Simulation summary

With DFT-HSE06, we obtain for the point defect C_O in rock-salt magnesium oxide (charge +3, spin 1/2, about Cs symmetry, nucleus: Mg with 5 O at 1.96 to 2.15 Å and 1 C at 2.19 Å, 2.19 Å from the atom with the most spin, mean of 2 alike) (remark: this charge is never the stable one; the sign means little, as η is near 1) a ²⁵Mg NQCC of 2.31 MHz and a quadrupolar asymmetry parameter ηQ of 0.90.